Compound	Symmetry	Case	Functional	Remark	Result
Ru2Al3	I4/mmm	vacancy-mediated migration of In, on the Al sublattice, in a pair with one Al vacancy	r²SCAN	not checked against measurements	Eb(solute–vacancy), with Eb > 0 for attraction 0.26 eV
reaction Ti(CH3)2Cp2* → Ti(CH3)Cp2* + CH3* on Si-terminated C54-TiSi2(111) precovered with 2.8 (Cp) per nm²	-	in-plane cell area 1.82 nm²	optB88-vdW//rev-vdW-DF2	the same calculation in rev-vdW-DF2 missed its lab check on clean surfaces' barriers; any barrier to entering the layer is left out; no saddle, and the path may rise further	apparent barrier along the proposed path, referenced to the gas-phase reactant -0.75 eV